Measurements on BaPd2As2 (high-temperature form, ThCr2Si2 type, I4/mmm) at ambient pressure find a = 4.486, c = 10.315 Å. With PBEsol, we obtain for ThCr2Si2-type BaPd$_2$As$_2$ (I4/mmm, no. 139) (at a pressure of 3 GPa) an a-axis length of 4.403 Å, a c lattice constant of 10.26 Å, a theoretical density of 8.350 g/cm^3, an average nearest-neighbor distance of 2.703 Å, a minimum distance from Ba to its nearest neighbors of 3.377 Å and a maximum first-shell bond length around barium of 3.820 Å.
With r2SCAN, we obtain for monoclinic Cu$_2$ZnSiO$_4$ (C2/m, no. 12) an a-axis length of 11.39 Å, a b-axis lattice constant of 2.818 Å, a c lattice constant of 5.231 Å, a theoretical density of 5.684 g/cm^3, an average nearest-neighbor distance of 1.840 Å and a lattice angle β of the conventional cell of 97.98 degrees.
With HSE06, we obtain for monoclinic La$_4$N$_2$O$_3$ (C2/m, no. 12) ((001)-plane biaxial strain: +0.8%) an a-axis length of 12.28 Å, a b-axis lattice constant of 3.713 Å, a c lattice constant of 9.337 Å, a theoretical density of 6.022 g/cm^3, an average nearest-neighbor distance of 2.400 Å and a minimum distance from N to its nearest neighbors of 2.329 Å.
Calculations on rhombohedral Ba$_2$LaTaO$_6$ (R$\bar{3}$, no. 148) with HSE06 yield an a-axis length of 6.137 Å, a c lattice constant of 14.79 Å, a theoretical density of 7.132 g/cm^3 and an average nearest-neighbor distance of 2.179 Å.
Calculations on trigonal HfGeSi$_2$O$_8$ (P3, no. 143) ((0001)-plane biaxial strain: +0.8%) with r2SCAN yield an a-axis length of 5.322 Å, a c lattice constant of 9.227 Å, a theoretical density of 3.194 g/cm^3, an average nearest-neighbor distance of 1.650 Å, a minimum distance from Hf to its nearest neighbors of 1.924 Å and a maximum first-shell bond length around hafnium of 1.935 Å.
With r2SCAN, we obtain for trigonal Hg$_3$Zn$_5$S$_5$Se$_3$ (P3m1, no. 156) ((0001)-plane biaxial strain: -1%) an a-axis length of 3.951 Å, a c lattice constant of 26.89 Å, a theoretical density of 6.054 g/cm^3, an average nearest-neighbor distance of 2.408 Å, a minimum distance from Zn to its nearest neighbors of 2.316 Å and a maximum first-shell bond length around zinc of 2.444 Å.
With r2SCAN, we obtain for tetragonal Y$_4$Ir$_3$Au (P4/mmm, no. 123) (at a pressure of 6 GPa) an a-axis length of 3.348 Å, a c lattice constant of 14.15 Å, a theoretical density of 11.82 g/cm^3, an average nearest-neighbor distance of 2.927 Å, a minimum distance from Y to its nearest neighbors of 2.899 Å and a maximum first-shell bond length around yttrium of 3.428 Å.
With r2SCAN, we obtain for tetragonal Ag$_2$CuIn$_2$ (I4/mmm, no. 139) an a-axis length of 3.219 Å, a c lattice constant of 18.34 Å, a theoretical density of 8.894 g/cm^3 and an average nearest-neighbor distance of 2.808 Å.
With r2SCAN, we obtain for Nb2V3Ru3 (Cmmm) an a-axis length of 6.168 Å, a b-axis lattice constant of 8.667 Å, a c lattice constant of 4.346 Å, a theoretical density of 9.175 g/cm^3 and an average nearest-neighbor distance of 2.648 Å.
With PBEsol, we obtain for ScFeSb (P63mc) (spins alternating (0001) planes) an a-axis length of 4.338 Å, a c lattice constant of 6.330 Å, a theoretical density of 7.165 g/cm^3 and an average nearest-neighbor distance of 2.624 Å.
With r2SCAN, we obtain for hexagonal Cr$_4$AlN$_3$ (P6$_3$/mmc, no. 194) an a-axis length of 2.922 Å, a c lattice constant of 22.73 Å, a theoretical density of 5.474 g/cm^3 and an average nearest-neighbor distance of 2.116 Å.
Calculations on rhombohedral MgCd$_4$Se$_2$Te$_3$ (R3m, no. 160) with r2SCAN yield an a-axis length of 4.507 Å, a c lattice constant of 55.11 Å, a theoretical density of 5.215 g/cm^3 and an average nearest-neighbor distance of 2.730 Å.
With r2SCAN, we obtain for trigonal Sr$_2$LaFe$_3$O$_9$ (P$\bar{3}$m1, no. 164) ((0001)-plane biaxial strain: -0.5%) an a-axis length of 5.422 Å, a c lattice constant of 6.686 Å, a theoretical density of 6.104 g/cm^3, an average nearest-neighbor distance of 2.074 Å, a minimum distance from Fe to its nearest neighbors of 1.912 Å and a maximum first-shell bond length around iron of 1.928 Å.
With PBEsol, we obtain for orthorhombic MnFePtCo (Imm2, no. 44) an a-axis length of 3.584 Å, a b-axis lattice constant of 3.631 Å, a c lattice constant of 7.290 Å, a theoretical density of 12.77 g/cm^3, an average nearest-neighbor distance of 2.533 Å and a minimum distance from Co to its nearest neighbors of 2.523 Å.
Calculations on trigonal Ga$_3$Al$_3$N$_4$P$_2$ (P3m1, no. 156) (-4.5% strain applied along the [11$\bar{2}$0] axis) with r2SCAN yield an a-axis length of 3.345 Å, a c lattice constant of 16.88 Å, a theoretical density of 4.270 g/cm^3, an average nearest-neighbor distance of 1.991 Å, a minimum distance from Ga to its nearest neighbors of 1.971 Å and a maximum first-shell bond length around gallium of 2.209 Å.
Calculations on trigonal Zn$_2$InSb$_2$ (P$\bar{3}$m1, no. 164) with r2SCAN yield an a-axis length of 4.363 Å, a c lattice constant of 7.587 Å, a theoretical density of 6.492 g/cm^3, an average nearest-neighbor distance of 2.814 Å and a minimum distance from In to any other atom of 3.149 Å.